Simulation summary

Calculations on an ordered monolayer of the amine C18H39N (R-NH2 → RNH2*, R = octadecyl) on pristine (110) surface of rutile GeO2 with optB88-vdW on rev-vdW-DF2 geometries (remark: not checked against measurements; sensitive to the slab's thickness; a small difference, which magnifies errors) yield a reaction energy per additional molecule as coverage goes from 2.80 to 3.74 nm⁻² (negative if favourable) of -2.7 eV.
With rev-vdW-DF2, we obtain for SiH3SiHSiH3 adsorbed at 4.0 N(CH3)2 nm⁻² precoverage on the Si-terminated tetragonal WSi2(112) surface (slab area 1.24 × 10⁻¹⁴ cm² per cell) a minimum Si-Si bond length between adsorbate and surface of 2.40 Å, a longest intra-adsorbate Si-H bond length of 1.50 Å and a maximum Si-Si bond length within the adsorbate of 2.37 Å.
With RPBE on r²SCAN+rVV10 geometries, we obtain for a polar Pca2_1 HfO2(001) slab between the Ti faces of two TiN(111) electrodes shorted together (8 cation planes thick, rock-salt TiN strained to fit the film, abrupt single-domain model, polarization counted from cubic fluorite, with 1 O added for each outermost cation at its top interface, polarized toward the top interface) (remark: the same calculation in HSE06 missed its lab check) a Φn (P pointing away from the interface) of 1.02 eV, a conduction-band offset from the electrode Fermi level (P toward the interface) of 0.81 eV, a depth of the valence-band maximum below the electrode Fermi level (P away from the interface) of 3.54 eV and a hole barrier height for polarization directed toward the interface of 3.75 eV.
With r²SCAN+rVV10, we obtain for the band of the Ga-O stretch of OH bonded to Ga and Mo (one mode per cell) at the reacting site before the step O-H* + O-MoO2Cl* → (O)2MoO2* + HCl (earlier: MoO2Cl2 binds at O-H and loses Cl as HCl) on OH-terminated amorphous InGaZnO4 (6.9 OH nm⁻²) (computational cell 1.2 nm² in area) (remark: such values missed their lab check in r2SCAN+rVV10; one small patch, and a learned potential made the glass) a ν̃_harm of 587 cm⁻¹ and a harmonic frequency of the deuterated isotopologue (D replacing H) of 558 cm⁻¹.
With r²SCAN molecular dynamics, we obtain for the recoil ejection of TiF from the surface of initially clean TiN(100) with 8.4 F atoms added per nm² (recoil: 10.97 eV to whole TiF, direction: outward normal, Ti-N bonds to surface: 5, depth of group's Ti below highest atom: 1.77 Å, cell: 0.71 nm², temperature: 0 K, one trajectory) a TiF displacement along the outward normal at t = 85.65 fs of 3.55 Å, a TiF displacement along the outward normal at t = 102.09 fs of 4.04 Å, a TiF displacement along the outward normal at t = 121.74 fs of 4.53 Å, a TiF displacement along the outward normal at t = 144.2 fs of 5.03 Å and a TiF displacement along the outward normal at t = 169.46 fs of 5.54 Å.
Calculations on Cu(acac)2 + Cl → Cu(CH3C(O)CHC(CH2)O)(acac) + HCl in the gas phase (acac: acetylacetonate) with ωB97X-D3(BJ) yield a length of the reacting C–H bond in the first reactant of 1.10 Å, a C–H Mayer bond order in the first reactant (reacting bond) of 0.95, a q(Cu) (Hirshfeld, reactant 1) of 0.65 e and a Hirshfeld (stockholder) charge on the carbon atom at the site of reaction in the first reactant of -0.11 e.
Calculations on Si-F acid hydrolysis of Si(SiH3)3-F with H3O⁺ (halogen-etched Si cluster model, aqueous) (microsolvated by 4 extra waters, 1 mol/L etchant, associative route) with ωB97M-V/C-PCM//B3LYP-D4 (remark: this method missed its lab check; the change with temperature is unreliable; rough, as its top isn't a saddle; probably too high, as the hydronium must stay beside the bond) yield a decadic logarithm of the Eyring–Polanyi rate per bond in s⁻¹ at 80 °C with etchant at 1 mol dm⁻³ of -1.4 and a decadic logarithm of the Eyring–Polanyi rate per bond in s⁻¹ at 160 °C with etchant at 1 mol dm⁻³ of -0.2.
Calculations on the recoil ejection of O from the surface of initially bare Ru(0001), then modified (added O: 15.9 per nm²) (kick along the outward normal to the O atom, which has 3 O-Ru bonds to the surface and is outermost, 0.76 nm² cell at 0 K) with r2SCAN yield a pre-kick mean O-Ru bond length to the surface of 1.97 Å, a QTAIM charge of the kicked O atom prior to the kick of -0.70 e and an average QTAIM charge of the Ru atoms directly bonded to it before the impulse of 0.69 e.
With optB88-vdW//rev-vdW-DF2, we obtain for N2H4* → 2 NH2* on Rh(211) with 1.7 EtCp/nm² preadsorbed (slab area 1.78 × 10⁻¹⁴ cm² per cell) (remark: the same calculation in rev-vdW-DF2 missed its lab check on clean surfaces' barriers) a forward barrier Ea,fwd, referenced to the adsorbed reactant of 0.24 eV and an activation barrier for the back reaction starting from separately adsorbed products of 2.50 eV.
With r²SCAN on HSE06 geometries, we obtain for Zn on Sn's site next to Zn on Sn's site in rutile SnO2 [P42/mnm] (charge -3, spin 1/2, about Cs symmetry, nucleus: Sn with 6 O at 2.01 to 2.10 Å, 3.69 Å from the atom with the most spin) (remark: the isotropic part lacks core polarization) a Fermi contact term of the ¹¹⁹Sn hyperfine interaction of 19.1 MHz and an anisotropic ¹¹⁹Sn hyperfine coupling constant b (A∥ = a + 2b) of -0.41 MHz.
With PBEsol on HSE06 geometries, we obtain for Hf on Al's site next to interstitial H in wurtzite AlN [P63mc] (charge +1, spin 1/2, about Cs symmetry, nucleus: H with 2 Al at 2.00 to 2.01 Å, 4 N at 2.04 to 2.29 Å and 1 Hf at 2.08 Å, part of the defect and with the most spin) (remark: this charge is never the stable one) an isotropic hyperfine constant a of the ¹H nucleus of 876 MHz, an electron–nuclear dipolar coupling A_dip of ¹H (A∥ = A_iso + 2A_dip) of 3.36 MHz and a spin density integrated over the atom's Voronoi cell of 0.445 electrons.
Calculations on a Ga atom (neighbours O at 1.90, 1.94, 1.96 and 1.97 Å; nearest metal In at 2.94 Å; 1.96 Å from the defect) at an O vacancy with one H 2.8 Å away (charge 0; as H on metal; the missing O was bonded to 1 In, 1 Ga and 2 Zn; the metals nearest to the vacant site are Ga at 2.0 Å, In at 2.0 Å, Zn at 2.2 Å, Zn at 2.5 Å and In at 3.6 Å) in amorphous multicomponent oxide with In, Ga and Zn cations in a mole ratio of 3:2:1 with r2SCAN (remark: a learned potential made the glass; it may ionize in a larger cell; this form is never the stable one in HSE06) yield an atomic s spin population ρs in the PAW sphere of 0.040 electrons, an atomic p spin population (PAW sphere) of 0.038 electrons and a d-orbital spin population in the atom's PAW sphere of 0.012 electrons.
Calculations on a vanadium atom occupying a titanium lattice site in rutile (titanium dioxide) (charge -1, spin 1, about D2h symmetry, nucleus: Ti with 6 O at 1.92 to 2.02 Å, 3.54 Å from the atom with the most spin, mean of 4 alike) with HSE06 yield a spin density integrated over the atom's Voronoi cell of 0.012 electrons, a s contribution to the site's PAW-sphere spin magnetisation of 0.001 electrons, a PAW-sphere p spin population of the atom of 0.001 electrons and a d-orbital spin population in the atom's PAW sphere of 0.012 electrons.
Calculations on a niobium atom occupying a platinum lattice site (Nb_{Pt}) in cubic platinum dialuminide [Fm-3m] with PBEsol on r²SCAN geometries (remark: not checked against measurements) yield a Nb impurity formation energy, referenced to bulk Nb and bulk Pt of 4.69 eV.
Calculations on a Ge dangling bond (backed by two Si and one Ge) (charge -1; 0.7 Å into the Si0.5Ge0.5 from the interface; nearest its centre are Ge at 0.0 Å, Si at 2.5 Å and Si at 2.5 Å) in a stack of relaxed-Si0.5Ge0.5(001)/SiO2 heterostructure with PBEsol on HSE06 geometries (remark: atoms' shifts narrowly missed their lab check; one small model of the interface; the alloy is an ordered stand-in) yield a defect-induced initial-state Si 2p CLS of a single atom at 3.9 Å from the centre of the defect of -0.41 eV, a defect-induced initial-state O 1s CLS of a single atom at 4.0 Å from the centre of the defect of -0.30 eV, a defect-induced initial-state Si 2p CLS of a single atom at 4.0 Å from the centre of the defect of -0.29 eV, a defect-induced initial-state Si 2p CLS of a single atom at 4.2 Å from the centre of the defect of -0.24 eV and a defect-induced initial-state Ge 2p CLS of a single atom at 4.2 Å from the centre of the defect of -0.27 eV.
With r²SCAN+rVV10, we obtain for Ag(100) + 12.0 F/nm² (adsorbed on the bare surface) (periodic surface cell, 1.33 nm² in area) (remark: a rebuilt layer, which a real surface needn't reach; from a provisional projection) an average back-bond ICOHP to Ag before surface modification (bonds that stay intact, surface Ag that receives 1 added F) of -0.59 eV and an average back-bond ICOHP to Ag after surface modification (unbroken bonds, surface Ag with 1 added F) of -0.59 eV.